compound & symmetry & case & functional & density of states within about 0.4 eV of the Fermi level [states/eV per atom] \\
\hline
Zr2ZnGa3 & R-3m & neutral Zr monovacancy (VZr), 24-atom cell & PBEsol & 0.445 \\
Pd7Au & Fm-3m & Li substituting for Pd (next to 2 Au and 10 Pd), 1 in 28 & HSEsol & 1.010 \\
TaIr8Al27 & R3m & far pair & BLYP & 0.181 \\
Sn4AsTe7 & P-3m1 & S substituting for Te (site 4 of 4), 1 in 21 & r2SCAN & 0.416 \\